Simulation summary

formula	space group	system	theory	result
CdSe₅Zn₄	I-4m2	V_Cd⁰ defect, under cadmium-rich conditions	r2SCAN+rVV10	defect formation energy 3.26 eV
Ba₁₂La₇LuNb₈O₆₀Ti₈	P3m1	-	DFT-r2SCAN	energy of formation -3.37 eV/atom
AlLi₅O₈Si₂	C2	-	r2SCAN+rVV10	volume 10.0 Å³/atom
CaIn₂Se₄	R-3m	-	r2SCAN+rVV10	net moment 0.00 μB/atom
IrNi₃Si₄(001)	Pm	spin polarization neglected	DFT-r2SCAN	surface energy 1.99 J/m2
AsMgPSn(100)	I2₁2₁2₁	-	r2SCAN+rVV10	surface energy 0.90 J/m2
N₂SiY₃(21-30)	P6₃/mmc	-	DFT-PBEsol	work function 2.43 eV
CoNi₇	Fm-3m	V_Ni⁰ defect	DFT-r2SCAN	change of the net moment by a vacancy -0.11 μB
Ba₇Cu₂₄O₃₂Pb	Fmmm	-	r2SCAN+U	energy of formation -1.29 eV/atom
Sc5Te4	I4/m	no spin	r2SCAN+rVV10	density 5.05 g/cm³; cohesive energy 4.60 eV/atom; states at Fermi level 1.133 per eV per atom
O₄ThTi(001)	I4₁/a	-	r2SCAN+rVV10	surface energy 1.27 J/m2
HgInPSe(10-11)	R3m	-	r2SCAN+rVV10	surface energy 0.67 J/m2